First-principles data

Compound	Symmetry	experimental value	Functional	Result
MoO3	P63	MoO3 (MoO3 type, Pnma): formation enthalpy = -1.932 eV/atom (298 K)	r2SCAN	energy of formation -2.02 eV/atom
InNiRbBr$_{6}$	#149	-	HSE06	sizes of the largest moments within atomic spheres (Ni) 1.66 μB
cubic perovskite Rh$_{3}$YB	-	-	r2SCAN	bulk modulus 194 GPa
Cs3RbK2Bi2	P3m1	-	r²SCAN+rVV10 shifted to the HSE06 gap	calculated onset above band gap 0.36 eV; onset of direct absorption at 10 per μm 1.63 eV; direct absorption at 589 nm 30 per μm; efficiency of an ideal solar cell 0.5 μm thick by direct absorption 10.5 %
Mg2PdO4	Imma	-	r2SCAN	energy of formation -1.94 eV/atom
PuLaO$_{2}$Te	#107	-	r2SCAN	nearest neighbours (Pu–O) 2.34 Å; nearest neighbours (La–O) 2.38 Å; nearest neighbours (Pu–Te) 3.52 Å
Nb$_{6}$TaHf	#38	-	r2SCAN	interband ε2 (0.5 eV) 153; interband ε2 (0.75 eV) 61; interband ε2 (1 eV) 27; interband ε2 (1.25 eV) 20; interband ε2 (1.5 eV) 17; interband ε2 (2 eV) 12
Ga$_{2}$AgNaS$_{4}$	#82	-	r2SCAN	field gradient Vzz (S) -10.6 ×10²¹ V/m²; field gradient's asymmetry (S) 0.73; quadrupole coupling size (S) 17.9 MHz; highest NQR line (S) 9.69 MHz
UGaBa$_{2}$O$_{6}$	#225	-	r²SCAN+U	electrons per atom (filled shells, U 6d) 1.8; band centre from the valence band top (filled shells, U 6d) -3.77 eV; electrons per atom (filled shells, U 5f) 2.6; band centre from the valence band top (filled shells, U 5f) -1.58 eV; electrons per atom (filled shells, O 2p) 4.9; band centre from the valence band top (filled shells, O 2p) -2.74 eV
ordered W$_{0.25}$Mo$_{0.75}$	#65	-	r2SCAN	electrons per atom (filled shells, W 5d) 4.9; band centre from the Fermi level (filled shells, W 5d) -3.17 eV; electrons per atom (filled shells, Mo 4d) 5.1; band centre from the Fermi level (filled shells, Mo 4d) -3.01 eV
MoTl$_{2}$O$_{2}$F$_{4}$	#40	-	r2SCAN	volume 16.8 Å³/atom
PaCaCs$_{2}$Se$_{4}$	#10	-	r²SCAN+rVV10	volume 33.4 Å³/atom
IrScO$_{4}$	#14	-	r2SCAN	net moment 0.00 μB/atom
Pt$_{3}$Ir$_{2}$Ni$_{4}$	#12	-	r2SCAN	mean Bader basin volume (Ni) 10.3 Å³; mean Bader basin volume (Ir) 14.9 Å³; mean Bader basin volume (Pt) 16.1 Å³
CaRhRuO6	P-31c	-	r2SCAN	hole mass (in the ab plane) 12 m_e; hole mass (along c) 5.2 m_e
Zn$_{2}$PtIr$_{2}$MgY$_{3}$	#38	-	r2SCAN	elastic constant (C11) 140 GPa; elastic constant (C12) 97.8 GPa; elastic constant (C13) 97.4 GPa; elastic constant (C22) 153 GPa; elastic constant (C23) 76.6 GPa; elastic constant (C33) 156 GPa